1. Ag-Au-Cu-Sn compound Ag7AuCuSn2 (space group Cm): PET-OMat-S (machine-learned potential) K_0 83 GPa
2. Hg2ZnSeTe2 (space group Cm), (010) surface, 4.4 Å film: HSE03 calculated minimum direct band gap 2.104 eV
3. barium iridium nickel silicide (BaIrNiSi2) (space group I-4m2), (100) surface, 6.0 Å thick: hybrid DFT (HSE06) density of states within about 0.2 eV of the Fermi energy 0.331 states/eV per atom
4. PdCuZnAl (space group P4mm), (110) surface, 8.6 Å film: HISS (remark: doubtful: it includes the strain energy of another functional's geometry) surface energy 1.3 J/m²
5. calcium platinum zinc silicide (Ca2Pt3ZnSi4) (space group P-4m2): DFT (PBEsol) density of states within about 0.4 eV of the Fermi energy 0.382 states/eV per atom
6. D022 VAl3, Sr_V, site fraction 1/9: PET-OMAD-S (machine-learned potential) substitution energy E_sub 3.2 eV
7. ZnS2C2O6F6 (space group R-3), ultrathin sheet, 1L: r2SCAN+rVV10 IP 8.2 eV
8. ordered Ta0.5Nb0.5WCo6 (space group P3m1), v_W^0 (site 2 of 2), calculated in a cell of 48 atoms: BEEF-vdW density of states within about 0.4 eV of the Fermi energy 1.034 states/eV per atom, spin polarisation of the electronic states near the Fermi level -28.14 %, total magnetic moment per cell 21.19 μ_B, maximum atom-resolved spin moment 1.154 μ_B
9. Sr-Pd-Ag compound Sr5Pd2Ag (space group Fmmm), Ag_Pd^0, calculated in a cell of 32 atoms: DFT (r2SCAN) density of states within about 0.4 eV of the Fermi energy 0.593 states/eV per atom
10. Nb5B2As (space group Fmmm), neutral As vacancy, 32-atom cell, from the pure elements: DFT (PBEsol) E_f 5.3 eV
11. ordered Hg0.25Zn0.75S0.75Se0.25 (space group P3m1), Al_Zn (site 6 of 6), site fraction 1/18: DFT (r2SCAN) lattice constant a 3.946 angstrom, unit-cell edge length c 26.18 angstrom, average of the 4 shortest interatomic distances from the doping site 2.306 angstrom, relative variation of the volume per atom 0.964 %
12. tin selenide (Sn2Se3) (space group R-3c), (0001) surface, 13.0 Å thick: HSEsol (remark: doubtful: this k-mesh is coarse for a metal) IP 5.2 eV